DFT results

At the DFT-PBEsol level, orthorhombic AuSn (space group Cmcm, No. 63) shows a theoretical band gap of 0.00 eV. In experiments on AuSn (B8_1, P63/mmc), the band gap is 0 eV (a metal, no gap).

According to DFT-HSE06, tetragonal Rb<sub>2</sub>TaF<sub>4</sub> (space group I4/mmm, No. 139) (using the Rb<sub>2</sub>VF<sub>4</sub> cell parameters) has a theoretical band gap of 0.00 eV.

At the HISS level, rhombohedral Mg<sub>4</sub>SnSe<sub>2</sub>Te<sub>3</sub> (space group R3m, No. 160) shows a theoretical band gap of 0.53 eV.

According to DFT (LDA), Mg5CdS2Se2Te2 (space group P1) (on the lattice of Mg5ZnS2Se2Te2) has a theoretical band gap of 1.79 eV.

At the RS-DDH level, trigonal YSc<sub>2</sub>Al<sub>3</sub>N<sub>6</sub> (space group P-3m1, No. 164) shows a theoretical band gap of 0.92 eV.

According to r²SCANh, tetragonal KNaZnTe<sub>2</sub> (space group I-4m2, No. 119) has a theoretical band gap of 1.99 eV.

At the DFT-r2SCAN level, monoclinic NiTi (space group P2<sub>1</sub>/m, No. 11) (+2.4% shear deformation between [100] and [010]) shows a theoretical band gap of 0.00 eV. In experiments on unstrained NiTi (martensite, P21/m), the band gap is 0 eV (metallic, no gap).

At the r²SCAN+rVV10 level, monoclinic BaTiO<sub>3</sub> (space group P2<sub>1</sub>/m, No. 11) shows a theoretical band gap of 4.40 eV. In the lab, BaTiO3 (tetragonal, P4mm) shows a band gap of 3.2 eV.

According to TM, trigonal Ta<sub>3</sub>NbW<sub>2</sub>C<sub>3</sub> (space group P3m1, No. 156) has a theoretical band gap of 0.00 eV.

At the DFT-HSE06 level, monoclinic TiW<sub>3</sub> (space group P2/m, No. 10) shows a theoretical band gap of 0.00 eV.

According to DFT-HSE06, Hf3Cu2 (space group I4/mmm) (at 4 GPa) has a theoretical band gap of 0.00 eV.

According to TASK, tetragonal ordered PbS<sub>0.25</sub>Se<sub>0.5</sub>Te<sub>0.25</sub> (space group P4/mmm, No. 123) (+0.5% equibiaxial strain in (001)) has a theoretical band gap of 1.02 eV.

According to r²SCAN+rVV10, Sr2AgAuO4 (space group C2/m) (-0.5% biaxial strain in the (100) plane) has a theoretical band gap of 1.13 eV.

At the r²SCAN+D3(BJ) level, InAl2Te3 (space group C2/m) shows a theoretical band gap of 1.60 eV.

At the DFT-HSE06 level, full-Heusler NbFe<sub>2</sub>Al shows a theoretical band gap of 1.17 eV.

At the M06-SX level, cubic CaTiF<sub>6</sub> (space group Fm-3m, No. 225) shows a theoretical band gap of 7.90 eV.